1. short-circuited Ru/wz-AlN/Ru heterostructure with all layers (0001)-oriented, 8 cation planes thick, hcp Ru strained to fit the film, abrupt single-domain model, with 1/3 N added for each outermost cation at its top interface: LDA on r2SCAN+rVV10 geometries (remark: not checked against measurements) difference between the polarities in the two interfaces' mean electron barrier (polarized up minus down) 0.17 eV, energy difference between the polarities (polarized up minus down) -1.06 J/m²